Computed values

| compound | case | theory | remark | result |
|---|---|---|---|---|
| O monovacancy close to the am-Al2O3/beta-Ga2O3(-201) heterointerface | site in the amorphous Al2O3 film, 1.1 Å off interface 1, CN = 3 (Al) | HSE06 hybrid DFT | one site in one model; not converged with the cell's size; a lower structure may be missing; this method missed its lab check | (+2/0) defect level above EV of β-Ga2O3 3.57 eV; transition level below conduction band of β-Ga2O3 (+2/0) 0.63 eV; (+2/0) charge transition level above the VBM of amorphous Al2O3 2.89 eV; thermodynamic transition level (+2/0), energy below the conduction band minimum of amorphous Al2O3 2.55 eV |
| O monovacancy close to the am-SiO2/beta-Ga2O3(-201) heterointerface | β-Ga2O3 side of interface 2, 0.9 Å deep, site bound to 3 Ga atoms | HSE06 hybrid DFT | one site in one model; not converged with the cell's size; this method missed its lab check | (+2/0) defect level above EV of β-Ga2O3 2.41 eV; transition level below conduction band of β-Ga2O3 (+2/0) 1.78 eV; (+2/0) charge transition level above the VBM of amorphous SiO2 2.78 eV; thermodynamic transition level (+2/0), energy below the conduction band minimum of amorphous SiO2 4.69 eV |